Calculated properties

formula	symmetry	system	method	result
wurtzite AlN	P63mc	Ga on Al's site next to Ti on Al's site, charge 0, spin 1/2, about C1 symmetry, nucleus: Al with 4 N at 1.87 to 1.89 Å, 3.19 Å from the atom with the most spin	r2SCAN on HSE06 geometries	quadrupole coupling constant C$_Q$(²⁷Al) 1.86 MHz; atomic spin population (Voronoi partitioning) 0.006 electrons
α-alumina	R$\bar{3}$c, #167	defect pair of substitutional Mg on the Al site and substitutional Y on the Al site, charge 0, spin 1/2, about C1 symmetry, nucleus: Al with 6 O at 1.85 to 1.98 Å, 1.87 Å from the atom with the most spin	HSE06 hybrid DFT	quadrupole coupling constant C$_Q$(²⁷Al) -1.86 MHz; EFG asymmetry parameter η 0.60; atomic spin population (Voronoi partitioning) -0.006 electrons; s-projected spin magnetization within the atom's PAW sphere -0.002 electrons; l = 1 component of the spin population in the atom's PAW sphere -0.004 electrons; d-orbital spin population in the atom's PAW sphere -0.001 electrons